Calculated properties

[binary-encounter-Bethe (BEB) theory on G0W0 levels//ωB97X-D3(BJ)] gaseous Ru(C2H4)(CO)2, name: dicarbonyl(ethylene)ruthenium (remark: not checked against measurements): total ionisation cross section σ_ion for 70 eV electrons = 18.6 Å², total ionisation cross section σ_ion for 100 eV electrons = 18.3 Å², total ionisation cross section σ_ion for 200 eV electrons = 15.0 Å², total ionisation cross section σ_ion for 500 eV electrons = 9.01 Å², total ionisation cross section σ_ion for 1000 eV electrons = 5.52 Å²
[binary-encounter-Bethe (BEB) theory on G0W0 levels//ωB97X-D3(BJ)] gaseous CrOBr, name: bromooxochromium (remark: not checked against measurements): total ionisation cross section σ_ion for 70 eV electrons = 9.15 Å², total ionisation cross section σ_ion for 100 eV electrons = 9.04 Å², total ionisation cross section σ_ion for 200 eV electrons = 7.46 Å², total ionisation cross section σ_ion for 500 eV electrons = 4.57 Å², total ionisation cross section σ_ion for 1000 eV electrons = 2.82 Å²
[binary-encounter-Bethe (BEB) theory on G0W0 levels//ωB97X-D3(BJ)] gaseous Ni(CO)4, name: tetracarbonylnickel (remark: not checked against measurements): total ionisation cross section σ_ion for 70 eV electrons = 14.8 Å², total ionisation cross section σ_ion for 100 eV electrons = 15.5 Å², total ionisation cross section σ_ion for 200 eV electrons = 14.0 Å², total ionisation cross section σ_ion for 500 eV electrons = 9.24 Å², total ionisation cross section σ_ion for 1000 eV electrons = 5.91 Å²
[binary-encounter-Bethe (BEB) theory on G0W0 levels//ωB97X-D3(BJ)] gaseous NiCl2(SMe2), name: dichloro(dimethyl sulfide)nickel (remark: not checked against measurements): total ionisation cross section σ_ion for 70 eV electrons = 19.1 Å², total ionisation cross section σ_ion for 100 eV electrons = 18.8 Å², total ionisation cross section σ_ion for 200 eV electrons = 15.4 Å², total ionisation cross section σ_ion for 500 eV electrons = 9.42 Å², total ionisation cross section σ_ion for 1000 eV electrons = 5.83 Å²